First-principles data

Bi3GaO6 (P21/c), N substituting for O (site 2 of 3), 1 in 24 | GGA-PBEsol | unit cell dimension a 5.516 Å | unit-cell edge length b 6.251 Å | cell parameter along the c axis 9.740 Å | per-atom volume change ΔV/V0 1.445 %
TaWMo2Se8 (Imm2) | r²SCAN+D3(BJ) | unit cell dimension a 3.341 Å | unit-cell edge length b 25.85 Å | cell parameter along the c axis 5.787 Å
WCr2PtN (P4/mmm) | GGA-PBEsol | unit cell dimension a 3.856 Å | cell parameter along the c axis 4.005 Å
ScPd7P2 (I4/mmm) | r²SCAN | unit cell dimension a 3.973 Å | cell parameter along the c axis 19.48 Å